Simulation summary

bare 4H-SiC(11-20), recoil ejection of C from the surface, C bonded to 4 Si atoms of the slab and 1.56 Å lower than the highest atom, initial velocity along the outward normal, 1.07 nm² supercell, T = 0 K by r2SCAN meta-GGA (remark: Bader's method divides the host's own bonds unreliably) => pre-kick Bader charge of the kicked C -2.71 e, mean Bader charge on the bonded Si neighbors before the kick 2.68 e